First-principles data

Formula; System; Functional; Remark; Reacting Ti···O separation at the transition state [Å]; Reacting N···Si separation at the transition state [Å]; Reacting Ti···N separation at the transition state [Å]; Reacting O···Si separation at the transition state [Å]
non-crystalline SiO2 with 4.1 surface OH groups per square nanometer; "reaction [C2H3O2]* + Ti(NMe2)4 → NMe2* + [C2H3O2]Ti(NMe2)3 (Ti(NMe2)4 = tetrakis(dimethylamido)titanium) at a full inhibitor layer of acetic acid (bound by AcOH + OH* → C2H3O2* + H2O; 3.4 per nm²), less one molecule per cell,, 1.45 nm² supercell"; r²SCAN+rVV10; "an unconfirmed saddle; one patch of a glass that a learned potential made; the slab has a lower form"; 3.32; 2.55; 2.02; 1.71